DFT results

r²SCAN predicts that Cu3VTeS3 (R3m, no. 160) has a mean on site force constant (Cu) of 92 N/m, a mean on site force constant (V) of 333 N/m, a mean on site force constant (Te) of 141 N/m and a mean on site force constant (S) of 170 N/m. r2SCAN+SOC gives electrons in Ag2HgSnTe3S (Cm) (remark: The undoped crystal's own electrons and holes change the coefficient by 10 μV/K or more up to 10¹⁸ per cm³ at 300 K, up to 10¹⁹ at 600 K and up to 10¹⁹ at 900 K, and the second set's often at heavier doping and lower temperature too. Those values hang on the gap, and on giving electrons and holes the same relaxation time. r2SCAN usually makes a gap too narrow. HSE06 gives these bands a gap of 0.43 eV) a Seebeck coefficient at 600 K (doping 1e+18 per cm³) of -143 μV/K, a Seebeck coefficient at 600 K (doping 1e+19 per cm³) of -198 μV/K and a Seebeck coefficient at 600 K (doping 1e+20 per cm³) of -108 μV/K.